DFT results

FeAlGe (space group P4/nmm), (001) surface, 10.9 Å film
functional: AM05
average DOS within approximately ±0.2 eV of the Fermi level: 0.600 states/eV per atom

CrFeSb4 (space group P2/m), (110) surface, 11.1 Å film
functional: HSE06 hybrid DFT
average DOS within approximately ±0.2 eV of the Fermi level: 0.167 states/eV per atom
spin polarisation of the electronic states near the Fermi level: 53.06 %
largest on-site spin moment: 3.814 Bohr magnetons

TaV2 Laves phase (space group Fd-3m), point defect Cd_V, substituted fraction x = 1/16
functional: HSE06 hybrid DFT
substitution energy: 1.10 eV

NiF3 (space group R-3), (11-20) facet, 7.2-Å-thick slab
functional: HISS
remark: doubtful: it includes the strain energy of another functional's geometry
E_surf: 0.14 J/m²

Mn5Ga6 (space group Immm), (001) surface, 11.8 Å film
functional: r2SCAN+rVV10
theoretical bandgap energy: 0.00 eV

Pb4Sn3Se2Te5 (space group Cm), Sb substituting for Pb (site 4 of 4), 1 in 12
functional: DFT-LDA
substitution energy: 1.12 eV

Ni5Al3 (space group Pbam)
functional: r2SCAN-L
theoretical bandgap energy: 0.00 eV

Ti12InSn3 (space group Pmmm), neutral point defect V_Sn (site 1 of 2), supercell of 32 atoms
functional: r2SCAN+SOC
average DOS within approximately ±0.4 eV of the Fermi level: 1.474 states/eV per atom

MnFe3Ni2 (space group P4mm), (110) surface, 4.0 Å film
functional: DFT (PBEsol)
workfunction: 4.77 eV

BeAl2SiN4 (space group I-42m), point defect Ga_Al, substituted fraction x = 1/16
functional: OFR2
remark: doubtful: it includes the strain energy of another functional's geometry
substitution energy: 1.76 eV

Cd2HgSe3 (space group Imm2)
functional: HSE06 hybrid DFT
theoretical largest spacing between adjacent energy levels near the Fermi level: 0.913 eV
theoretical energy gap between occupied and unoccupied states: 0.913 eV

CsRbTlBi (space group Imm2), (010) facet, 9.4-Å-thick slab
functional: HISS
theoretical direct gap Eg,dir: 0.625 eV

Ti2Al (space group P63/mmc), neutral point defect V_Ti (11-fold site), supercell of 36 atoms
functional: r2SCAN meta-GGA
average DOS within approximately ±0.4 eV of the Fermi level: 1.020 states/eV per atom

Ti10VSb5 (space group C2), neutral point defect v_Ti (15-fold site), 32 atoms per supercell, pure elements as reference
functional: DFT-LDA
remark: doubtful: it includes the strain energy of another functional's geometry
formation enthalpy: 2.08 eV

LaPd6Bi (space group P4/mmm), point defect Si_Bi, substituted fraction x = 1/4
functional: DFT (PBEsol)
average DOS within approximately ±0.4 eV of the Fermi level: 0.354 states/eV per atom

In3GaSb4 (space group I-42m), neutral point defect V_In (site 2 of 2), 40 atoms per supercell, pure elements as reference
functional: DFT (PBEsol)
remark: doubtful
formation enthalpy: 2.02 eV

BeCN2 (space group I-42d), (110) surface, 8.1 Å film
functional: r2SCAN+D4
ionisation energy: 6.82 eV

BaSrPtZn (space group R3m), (11-20) facet, 6.7-Å-thick slab
functional: rMS-RPBEl
workfunction: 2.50 eV

Rb2CoO3 (space group Cmce), (001) facet, 13.0-Å-thick slab
functional: DFT (PBEsol)
remark: not the ground state
ionisation energy: 3.01 eV

Hf5S7Se3, sheet
functional: MS-PBEl
electron affinity χ: 4.89 eV

Tl4ZrTe4 (space group C2/m), (110) facet, 16.2-Å-thick slab
functional: HSE06 hybrid DFT
theoretical direct gap Eg,dir: 1.266 eV

Mg4GaSn5 (space group P4/mmm), (101) surface, 9.9 Å film
functional: WC
remark: doubtful: it includes the strain energy of another functional's geometry
E_surf: 0.67 J/m²

Zr5S2Se8 (space group C2/m)
functional: HSE06+D3(BJ)
theoretical largest spacing between adjacent energy levels near the Fermi level: 1.044 eV
theoretical energy gap between occupied and unoccupied states: 1.044 eV

MoSi2-type Ti2Pd (space group I4/mmm), point defect W_Pd, substituted fraction x = 1/9
functional: HSE06 hybrid DFT
remark: doubtful: it includes the strain energy of another functional's geometry
substitution energy: 1.87 eV

Ga2AlBAs4 (space group R3m)
functional: sX-LDA
theoretical bandgap energy: 0.51 eV

HfZrNbS6 (space group P312), sheet, 2-layer
functional: HSEsol
workfunction: 5.47 eV

La2Zn2AsSbO2 (space group P4mm)
functional: HISS+SOC
theoretical largest spacing between adjacent energy levels near the Fermi level: 0.905 eV
theoretical energy gap between occupied and unoccupied states: 0.905 eV

Ga2SSeTe (space group Cc), (010) facet, 13.7-Å-thick slab
functional: r2SCAN meta-GGA
mean nearest-neighbour (NN) spacing: 2.341 Å
slab thickness d between the centres of the outermost atoms: 12.93 Å
shortest interatomic distance: 2.072 Å

MgZn3C4N8 (space group R-3m)
functional: r2SCAN meta-GGA
ΔEf: -0.29 eV/atom

Pt5In, (010) film, about 12 Å thick, with Cu for the outermost Pt
functional: HSE06 hybrid DFT
remark: doubtful
workfunction: 3.85 eV

EuAl2Ge2 (space group P-3m1), neutral point defect Al_Ge, supercell of 30 atoms
functional: DFT (PBEsol)
mean outward displacement of first-shell atoms from the defect site: -0.006 Å
maximum host-atom displacement Δr_max: 0.038 Å

U2SiGeO8 (space group I-4), point defect N_O (next to 1 Ge), N doping level: 12.5%
functional: PBE0
remark: doubtful
theoretical largest spacing between adjacent energy levels near the Fermi level: 3.199 eV
theoretical energy gap between occupied and unoccupied states: 3.199 eV